Simulation summary

| Crystal | Symmetry | System | Theory | Remark | E_surf [J/m²] |
|---|---|---|---|---|---|
| Rh3In(001) | Pmmn, orthorhombic | 9.5 Å thick film | HSE06 | doubtful: it includes the strain energy of another functional's geometry | 1.75 |
| HfPdSi(10-10) | P-62m, hexagonal | 18.9 Å thick film | OFR2 | doubtful: it includes the strain energy of another functional's geometry | 2.05 |